DFT results

crystal, space group, case, experiment, functional, remark, result
ordered WS1.5Se0.5, #164, "Sb dopant on a Se site, 1 in 6", -, PBE+D3(BJ), -, lattice constant a 3.182 Å; lattice constant c 24.78 Å; mean distance from the doped site to its 3 nearest neighbours 2.789 Å; change in volume per atom 0.556 %
SrCu4As2, R-3m, "(10-10) surface, 3.6 Å film", -, DFT-r2SCAN, -, density of states within about 0.2 eV of the Fermi level 0.315 states/eV per atom
GaAl5P2As4, Cm, -, -, MACE-MPA-0+D3(BJ) (machine-learned potential), without LO-TO splitting, highest zone-center phonon 411 cm-1
pentavanadium trisilicide, #193, -, "a = 7.121, c = 4.832 Å (Mn5Si3 type)", DFT-PBE, -, lattice constant a 7.117 Å; lattice constant c 4.834 Å
AlGaIn5N7, #8, -, -, HSEsol, -, theoretical widest gap near the Fermi level 0.838 eV; theoretical gap between filled and empty levels 0.838 eV
TaSi2, -, "(0001) film, about 9 Å thick, with Zr for the outermost Ta", -, DFT-PBE, -, work function 3.5 eV
WC-type niobium(III) nitride (11-20) surface, -, 5.9 Å film, NbN (phase not stated): work function = 3.92 eV, DFT-r2SCAN, -, work function 4.1 eV
vanadium oxymonochloride, -, "S dopant on a Cl site in a sheet, 12.5% S", -, DFT-PBEsol, -, density of states within about 0.4 eV of the Fermi level 0.703 states/eV per atom; spin polarisation near the Fermi level 92.51 %; net spin moment of the cell 15 μB; largest spin moment on one atom 1.861 μB